{"compound": "monoclinic ordered AsSeI₀.₅Br₀.₅", "space_group": "Pm", "method": "r2SCAN+D3(BJ)", "volumetric mass density [g cm⁻³]": 4.994, "avg. NN distance rNN [Å]": 2.619, "average nearest-neighbor distance around Br (CN = 3) [Å]": 2.920, "average nearest-neighbor distance around I (CN = 3) [Å]": 3.043}
{"compound": "rhombohedral Al₂Ga₄InSb₇", "space_group": "R3m", "method": "r2SCAN meta-GGA", "volumetric mass density [g cm⁻³]": 5.157, "avg. NN distance rNN [Å]": 2.670, "lattice parameter a [Å]": 4.389, "lattice constant c [Å]": 75.29, "avg. NN distance at the Sb site (4 neighbors) [Å]": 2.689}
{"compound": "tetragonal In₄GaZnLa₆", "space_group": "I4/mmm", "method": "r2SCAN meta-GGA", "volumetric mass density [g cm⁻³]": 6.693, "avg. NN distance rNN [Å]": 3.345, "lattice parameter a [Å]": 5.460, "lattice constant c [Å]": 23.77, "average nearest-neighbor distance around Zn (CN = 8) [Å]": 3.268, "average nearest-neighbor distance around Ga (CN = 8) [Å]": 3.268}
{"compound": "monoclinic AuCuF₄", "space_group": "C2/m", "method": "r2SCAN+D3(BJ)", "volumetric mass density [g cm⁻³]": 6.985}
{"compound": "Hf2ZrTa3Cu2", "space_group": "I4mm", "method": "r2SCAN meta-GGA", "volumetric mass density [g cm⁻³]": 12.80, "avg. NN distance rNN [Å]": 2.815, "lattice parameter a [Å]": 4.279, "lattice constant c [Å]": 15.84, "average nearest-neighbor distance around Zr (CN = 13) [Å]": 3.019, "average nearest-neighbor distance around Ta (CN = 13) [Å]": 2.990}
{"compound": "cubic Ga₂Mg₆N", "space_group": "Fm-3m", "method": "r2SCAN meta-GGA", "volumetric mass density [g cm⁻³]": 3.151, "avg. NN distance rNN [Å]": 2.317, "lattice parameter a [Å]": 8.577, "avg. NN distance at the Ga site (12 neighbors) [Å]": 3.032}
{"compound": "tetragonal NbRhO₄", "space_group": "I4₁md", "method": "r2SCAN meta-GGA", "volumetric mass density [g cm⁻³]": 6.415, "avg. NN distance rNN [Å]": 1.962, "lattice parameter a [Å]": 6.701, "lattice constant c [Å]": 5.990, "avg. NN distance at the Nb site (6 neighbors) [Å]": 1.995}
{"compound": "CdZn3SeTe3", "space_group": "Pmm2", "method": "r2SCAN meta-GGA", "volumetric mass density [g cm⁻³]": 5.591, "avg. NN distance rNN [Å]": 2.579, "lattice parameter a [Å]": 4.331, "b lattice parameter [Å]": 8.620, "lattice constant c [Å]": 6.128, "avg. NN distance at the Cd site (4 neighbors) [Å]": 2.738}